Computed values

formula	symmetry	system	theory	remark	structural relaxation energy of the q = -1 state from the atomic positions of the q = -2 state [eV]	Huang–Rhys factor for lattice relaxation after the charge-state change -2 → -1, evaluated in charge state -1	effective harmonic phonon energy of the q = -1 potential energy curve in the -1/-2 configuration coordinate diagram [meV]	structural relaxation energy of the q = -2 state from the atomic positions of the q = -1 state [eV]	Huang–Rhys factor for lattice relaxation after the charge-state change -1 → -2, evaluated in charge state -2	effective harmonic phonon energy of the q = -2 potential energy curve in the -1/-2 configuration coordinate diagram [meV]
wurtzite AlN	P63mc	Ca on Al's site next to interstitial H, net spin 1 μB at charge -1 and 0 μB at charge -2	HISS	one charge is never the lowest (negative U); the pair isn't bound at some charges; such values missed their lab check	1.29	20	59	1.54	21	68